r2SCAN meta-GGA predicts that YCu3S3 in R-3 (at 300 K) has a frequency ω at which the normalized cumulative κL reaches 50% of 42 cm⁻¹ and a frequency ω at which the normalized cumulative κL reaches 90% of 79 cm⁻¹.
r2SCAN meta-GGA predicts that orthorhombic SmBS3 in No. 33 has a mean on-site interatomic force constant (IFC) for Sm of 111 N/m, a mean on-site interatomic force constant (IFC) for B of 295 N/m and a mean on-site interatomic force constant (IFC) for S of 168 N/m.